Formula & Functional & Remark & Result \\
\hline
amorphous B64Si36 oxynitride with 47% N & r2SCAN+rVV10 & a learned potential made the glass & density ρ 2.147 g/cm3; Young's modulus (Y) 87.0 GPa; average cation CN 3.32; average bond length d$_{avg}$ 1.532 angstrom; E$_{form}$ -1.78 eV atom⁻¹ \\
amorphous Ga11Se89 & r2SCAN+rVV10 & a learned potential made the glass & density ρ 4.324 g/cm3; Young's modulus (Y) 14.6 GPa; average bond length d$_{avg}$ 2.384 angstrom; E$_{form}$ -0.0847 eV atom⁻¹ \\
non-crystalline ZrLaTiO$_{x}$ (Zr:La:Ti = 39:32:29) & r2SCAN+rVV10 & a learned potential made the glass & density ρ 5.367 g/cm3; Young's modulus (Y) 104 GPa; average cation CN 6.43; average bond length d$_{avg}$ 2.225 angstrom; E$_{form}$ -3.63 eV atom⁻¹ \\
a-Co–Fe–P (74 at.% Co, 11 at.% Fe and 15 at.% P) & DFT (r2SCAN) & a learned potential made the glass & density ρ 8.180 g/cm3; average coordination number 12.3; average bond length d$_{avg}$ 2.500 angstrom; E$_{form}$ -0.0586 eV atom⁻¹ \\
non-crystalline germanium titanium oxide (Ti/(Ge+Ti) = 0.32) & r2SCAN+rVV10 & a learned potential made the glass & density ρ 3.752 g/cm3; Young's modulus (Y) 59.0 GPa; average cation CN 4.36; average bond length d$_{avg}$ 1.789 angstrom; E$_{form}$ -2.20 eV atom⁻¹ \\
non-crystalline Al-La-O-N (cation ratio Al:La = 63:37, N/(N+O) = 0.29) & r2SCAN+rVV10 & a learned potential made the glass & density ρ 4.623 g/cm3; Young's modulus (Y) 112 GPa; average cation CN 5.04; average bond length d$_{avg}$ 2.167 angstrom; E$_{form}$ -2.81 eV atom⁻¹ \\
amorphous (Ta2O5)0.266(HfO2)0.351(ZrO2)0.351(Al2O3)0.032 & DFT (r2SCAN) & a learned potential made the glass & static k value 21.6 \\
amorphous Ge15As10Te46Se29 & r2SCAN with HSE06's shift & a learned potential made the glass; this method failed a lab check: Tauc gap, between like materials & calculated Tauc gap 0.923 eV \\
amorphous Fe64B23Si13 & DFT (r2SCAN) & a learned potential made the glass & density ρ 6.792 g/cm3; average coordination number 11.8; average bond length d$_{avg}$ 2.432 angstrom; E$_{form}$ -0.0509 eV atom⁻¹ \\
non-crystalline Al-Mg-Sr-O-N (cation ratio Al:Mg:Sr = 56:29:15, N/(N+O) = 0.4) & r2SCAN with HSE06's shift & a learned potential made the glass & calculated Tauc gap 3.60 eV; index of refraction at 633 nm 1.874 \\
amorphous Bi57Nb25Ge13Al5 oxide & r2SCAN with HSE06's shift & a learned potential made the glass & calculated Tauc gap 3.90 eV; index of refraction at 633 nm 2.284 \\
non-crystalline SnMgGaZnO$_{x}$ (Sn:Mg:Ga:Zn = 56:21:16:7) & r2SCAN+rVV10 & a learned potential made the glass & density ρ 5.837 g/cm3; Young's modulus (Y) 132 GPa; average cation CN 5.39; average bond length d$_{avg}$ 2.035 angstrom; E$_{form}$ -1.98 eV atom⁻¹ \\